Calculated properties

We ran r2SCAN+rVV10 on CrAsS4 (C2/m) (started as C2/m (form 2)) and found that its density is 3.709 g/cm³, its average nearest-neighbor distance ⟨dNN⟩ is 2.371 Å, its a-axis lattice constant is 12.69 Å, its cell length b is 3.394 Å, its unit-cell edge length c is 5.969 Å and its lattice angle β of the conventional cell is 117.2 degrees. We ran N12 on monoclinic ScMgAg2Au3 (C2, #5) and found that its density of states within about 0.2 eV of the Fermi energy is 0.459 states/eV per atom. We ran PBEsol on MnPtGe (P63/mmc) and found that its bulk modulus is 152 GPa. When Ti2PSb (P63/mmc) (+2% uniaxial strain along [11-20], other dimensions held) is calculated with LAK, the R at 589 nm is 42.89 %, the refractive index at a wavelength of 589 nm is 3.379, the 589 nm extinction coefficient is 2.119, the refractive index at a wavelength of 193 nm is 1.593 and the 193 nm extinction coefficient is 2.334. We ran HSE06 on triclinic Ba4Cu2Au (P1, #1) (ordered Cm structure) (remark: doubtful: it includes the strain energy of another functional's geometry) and found that its energy relative to the ordered C2/m structure is -10.97 meV/atom. When monoclinic PrVOSe2 (C2/m, #12) is calculated with PBEsol, the net magnetic moment μ is 0.80 μB/atom. We ran r2SCAN on orthorhombic ordered W0.75Mo0.25O3 (Pmm2, #25) (at 4 gigapascals) and found that its a-axis lattice constant is 5.286 Å, its cell length b is 10.58 Å, its unit-cell edge length c is 3.920 Å, its density is 6.360 g/cm³, its average nearest-neighbor distance ⟨dNN⟩ is 1.816 Å and its shortest bond length from W to its first coordination sphere is 1.758 Å. We ran HSE06 on hexagonal Ti4AlC2O (P-6m2, #187) and found that its bulk modulus is 187 GPa. We ran r2SCAN on orthorhombic V6MnCo (Cmmm, #65) (under biaxial strain of +1.5% in the (010) plane) and found that its longest Co–X distance (X = first-shell neighbor) is 2.553 Å and its (010) out-of-plane strain is -0.940 %. When ScPd2Sb (Immm) is calculated with RPA@r2SCAN, the total energy with respect to the Fm-3m structure is -15.49 meV/atom. When ErV2 (P6/mmm) is calculated with MS-PBEl, the enthalpy of formation is 0.40 eV/atom. When orthorhombic CsPbI3 (Cmcm, #63) is calculated with GW (G0W0@r2SCAN), the calculated VBM–CBM gap is 3.70 eV.